First-principles data

BaBi2O6 in P-31m; GW (G0W0@HSE06); theoretical band-gap energy: 3.66 eV [measured: optical gap 2.6 eV (diffuse reflectance)]
Rb2Sc2F4Br3Cl in I4mm; HSE06; theoretical band-gap energy: 5.16 eV
CsRbTe in P4/nmm, +3% (001) biaxial strain; r2SCAN; theoretical band-gap energy: 2.17 eV
Zn4SiGeO8 in F-43m; HSE06; theoretical band-gap energy: 3.94 eV
Zn2CdHgS3Se in Amm2, +1.5% (100) biaxial strain; HSE06; theoretical band-gap energy: 1.41 eV
TaNbO2Br4I2 in Cm, +1.6% uniaxial deformation along [001], cell otherwise fixed; vdW-DF-cx; theoretical band-gap energy: 0.86 eV
TiAu4Ag in C2/m; HSE06; theoretical band-gap energy: 0.00 eV
TiSnPtS6 in P3m1, under +3.6% shear between [1-100] and [11-20]; rev-vdW-DF2; theoretical band-gap energy: 0.20 eV
Nb2Ta4Mo3 in P-3m1, on the lattice of Nb2W4Mo3; HISS; theoretical band-gap energy: 0.00 eV
Nb2PdSi2 in Immm; HSE12s; theoretical band-gap energy: 0.00 eV
SnS2 in R-3m, uniaxially strained by +4.5% along [1-100]; r2SCAN+D3(BJ); theoretical band-gap energy: 1.33 eV [measured: unstrained SnS2 (P-3m1): band gap 2.2 eV (298 K, direct)]
LiNbTe2 in P63/mmc; LDA (VWN); theoretical band-gap energy: 0.49 eV